First-principles data

Crystal	Space group	Case	Functional	Remark	Result	experiment
a free-standing (101) film of 6 cation layers cut from rutile (P42/mnm) GeO2	-	2×1 cell, with 5 HF taken up on each face per 46 Å² cell	one-shot HSE06 on r2SCAN+rVV10 orbitals and geometries	not checked against measurements	E_surf (mean of both faces, relative to the crystal and free HF at 0 K) -0.81 J/m2; 0 K formation energy E_f relative to bulk rutile (P42/mnm) and HF(g) -195.6 meV per cation; adsorption energy per HF relative to the bare film (negative if favorable) -1.396 eV	-
free-standing (110) film of 10 cation layers cut from zinc blende (F-43m) ZnO	-	hkl for a 4.5 × 4.5 × 4.5 Å cell, 2×2 in-plane cell, +3 H2O per face per 58 Å²	LDA on r2SCAN+rVV10 geometries	the same calculation in r2SCAN+rVV10 missed its lab check	E_surf (mean of both faces, relative to the crystal and free H2O at 0 K) -0.07 J/m2; adsorption energy per H2O relative to the bare film (negative if favorable) -1.537 eV	-
Ni	Fm-3m	(354) surface, unreconstructed, vicinal to (111)	DFT (PBEsol)	not checked against measurements	E_surf 2.57 J/m2	Ni (Fm-3m): mean surface energy = 2.28 J/m² (crystal-vapor)
unsupported (0001)-oriented slab of 4 cation layers from the P-3m1 hexagonal polymorph of La2O3	-	1 × (3 oxygen replaced by 2 nitrogen) on each side per 53 Å² cell, 2×2 in-plane supercell, Miller indices from a 3.9×3.9×6.1 Å cell	r2SCAN on r2SCAN+rVV10 geometries	not checked against measurements	E_surf (mean of both faces, relative to the crystal and free NH3 and H2O at 0 K) 3.00 J/m2; energy relative to the bulk hexagonal (P-3m1) phase and free NH3 and H2O at 0 K 1249.3 meV per cation; net energy cost per swap of 3 O in the bare film for 2 N, supplied by NH3 with loss of H2O (negative if downhill) 7.355 eV; magnitude of the vacuum-level step across the film 0.00 eV	-
free-standing (001) slab of antipolar orthorhombic (Pbca) Hf0.5Zr0.5O2 with 6 cation layers	-	Miller indices referred to a 10.0 × 5.2 × 5.1 Å cell, alternating Hf and Zr planes, 2 HF adsorbed per 53 Å² cell on each surface	LDA on r2SCAN+rVV10 geometries	not checked against measurements	E_surf (mean of both faces, relative to the crystal and free HF at 0 K) 0.21 J/m2; relative energy (references: bulk monoclinic P21/c and free HF, 0 K) 85.8 meV per cation; ΔE_bulk of the parent phase relative to the m-phase (P21/c) 27.2 meV per cation	-
a free-standing (010) film of 6 cation layers cut from antipolar orthorhombic (Pbca) HfO2	-	indexed on a 10.0 × 5.2 × 5.0 Å cell, with 2 × (O replaced by 2 F) on each face per 50 Å² cell	PBEsol on r2SCAN+rVV10 geometries	not checked against measurements	E_surf (mean of both faces, relative to the crystal and free HF and H2O at 0 K) 0.03 J/m2; E_form referenced to monoclinic P21/c bulk and free molecular HF and H2O at 0 K 50.0 meV per cation; ΔE_bulk of the parent phase relative to the m-phase (P21/c) 42.3 meV per cation; magnitude of the vacuum-level step across the film 0.00 eV	-
a free-standing (111) film of 5 cation layers cut from cubic (fluorite, Fm-3m) CeO2	-	with 1 × (O replaced by 2 Cl) on each face per 51 Å² cell	r2SCAN on r2SCAN+rVV10 geometries	not checked against measurements	E_surf (mean of both faces, relative to the crystal and free HCl and H2O at 0 K) 0.32 J/m2; energy relative to the bulk cubic (fluorite, Fm-3m) phase and free HCl and H2O at 0 K 103.0 meV per cation; reaction energy relative to the bare film per O replaced by 2 Cl, consuming HCl and releasing H2O (negative if favorable) -1.653 eV; magnitude of the vacuum-level step across the film 0.00 eV	-
substrate-free ZrO2 film with a thickness of 8 cation layers, cut parallel to the (011) plane of the polar Pca21 crystal	-	P ∥ c, 3 H2O(ads) per face and 1 H⁺ transferred (+ face → − face) per 38 Å² cell	r2SCAN+rVV10	not checked against measurements	E_surf (mean of both faces, relative to the crystal and free H2O at 0 K) -0.12 J/m2; relative energy (references: bulk monoclinic P21/c and free H2O, 0 K) 0.2 meV per cation	-
freestanding AlN thin film with (110) surfaces and 10 cation layers derived from the Fm-3m rocksalt structure	-	2×2 slab, coverage of 5 H2O per 46 Å² on each face	one-shot HSE06 on r2SCAN+rVV10 orbitals and geometries	the same calculation in r2SCAN+rVV10 missed its lab check	E_surf (mean of both faces, relative to the crystal and free H2O at 0 K) -2.41 J/m2; adsorption energy per H2O relative to the bare film (negative if favorable) -3.405 eV	-
titanium nitride (TiN)	Fm-3m, No. 225	(332) face, bulk-terminated steps on Ti-terminated (111) terraces, second most stable edge termination in PBEsol at chemical potentials midway between the elemental limits, lowest-coordinated atom Ti (CN = 2), N deficit of 0.33 per step period versus bulk plus terraces	LDA on rescaled PBEsol geometries	not checked against measurements	E_surf (chemical potentials midway between the pure elements' limits) 4.55 J/m2	-
unsupported ultrathin film of rutile-phase TiO2 (P42/mnm) consisting of 10 cation planes parallel to (001)	-	2×2 periodicity, each surface with 2 × (3 O swapped for 2 N) per 84 Å² cell	r2SCAN+rVV10	not checked against measurements	E_surf (mean of both faces, relative to the crystal and free NH3 and H2O at 0 K) 3.56 J/m2; net energy cost per swap of 3 O in the bare film for 2 N, supplied by NH3 with loss of H2O (negative if downhill) 4.948 eV; magnitude of the vacuum-level step across the film 0.42 eV; shift in bulk-based ionization potential from the bare-slab value (averaged over both surfaces) 0.15 eV	-
unsupported ultrathin film of rutile-phase SnO2 (P42/mnm) consisting of 6 cation planes parallel to (100)	-	2×1 periodicity, peroxide formed by adding 1 O to each face per 30 Å² cell	PBEsol on r2SCAN+rVV10 geometries	not checked against measurements	E_surf (mean of both faces, relative to the crystal and free O2 at 0 K) 1.84 J/m2; 0 K formation energy E_f relative to bulk rutile (P42/mnm) and O2(g) 582.6 meV per cation; ΔE per O added as peroxide (from bare film + O2, ΔE < 0 favourable) 1.092 eV; magnitude of the vacuum-level step across the film 0.02 eV	-